DFT results

Within r2SCAN+D3(BJ), AsGa2In2N3 in P3m1 (at 4 GPa) is found to have a volume change of -4.971 %. Within DFT-PBEsol, CoRuSi4 in R-3m (at 6 GPa) is found to have a volume change of -2.961 %. Co3PdSi4 in R3 (at 12 GPa) was studied in DFT-PBEsol, where its volume change equals -4.674 %. GeSc2Se2Te2 in R-3m (at 4 GPa) was studied in PBE+D3(BJ), where its volume change equals -10.80 %. Within DFT-PBEsol, ordered NiS0.5Se0.5 in P-6m2 (at 4.5 GPa) is found to have a volume change of -2.822 %. Within DFT-PBEsol, Ba2CuTe3 in P-6 (at 2 GPa) is found to have a volume change of -7.772 %. Within DFT (LDA), N2TaTi in P-6m2 (at 4 GPa) is found to have a volume change of -1.139 %. LiO13Ti8 in R-3 (at 4 GPa) was studied in DFT-PBEsol, where its volume change equals -2.206 %. Within DFT (LDA), HgPbS2 in R-3m (at 8 GPa) is found to have a volume change of -8.270 %. ordered SrHf0.5Ti0.5O3 in P4/mmm (at 4 GPa) was studied in DFT-PBEsol, where its volume change equals -2.104 %. FeLa2O6Sc in P4/mmm (at 6 GPa) was studied in DFT-PBE, where its volume change equals -3.379 %. CdPbSTe in P4/mmm (at 1 GPa) was studied in DFT-PBE, where its volume change equals -2.097 %. BiS2Tl in R-3m (at 2 GPa) was studied in DFT-r2SCAN, where its volume change equals -3.917 %. Within DFT-PBEsol, I6Na2PbSn in P4/mmm (at 6 GPa) is found to have a volume change of -19.21 %. Within DFT-PBE, GeO3Sr in R32 (at 20 GPa) is found to have a volume change of -11.85 %. 4H-SiC in P63mc (at 5 GPa) was studied in DFT-PBE, where its volume change equals -2.223 %.